## F$_4$Li$_2$Zn (R$\bar{3}$)
r2SCAN results
elastic shear modulus: 8 GPa
Young's modulus of elasticity: 23 GPa